Computed values

Calculations on a (111) film of Pd (about 13 Å thick, with Pt for the outermost Pd) with PBE yield a work function of 5.74 eV.